Simulation summary

clean Ir(111), C atom (bonded to 2 H and 2 C; one of 2 alike) of intact adsorbed Ru(EtCp)2, coverage 0.98 per nm² by PBEsol ΔSCF on r²SCAN+rVV10 geometries (remark: its lab check passed, but had no case like this; partly dissociated, with a bond stretched by over 18%; at best metastable, as a reacted form is lower; the hole is probably overscreened in this small cell; a charge-transfer final state, so the main line may lie higher) → C 1s core-electron binding energy (CEBE) from E_F on a scale anchored to one measured line 285.70 eV